{"formula": "ordered Pt₂Ge₀.₅Si₀.₅", "sg": "#123", "xc": "HSE06", "bulk modulus B_0 [GPa]": 213}